DFT results

At the DD-RSH-CAM with spin-orbit coupling level, SrCa2F6 (P-3m1) shows a calculated DD-RSH-CAM direct–fundamental gap difference Eg,dir − Eg of 0.18 eV.
At the HSE06 level, Sr2Pb (Fm-3m) shows a calculated minimum direct band gap of 0.88 eV.
According to PBE, Tc2FeAl (Fm-3m) has a ΔHf of -0.1 eV per atom.
At the r2SCAN level, Rb₂AuBi (Cmcm) shows a calculated density of 6.02 g/cm^3 and a crystal binding energy relative to isolated atoms of 2.32 eV per atom.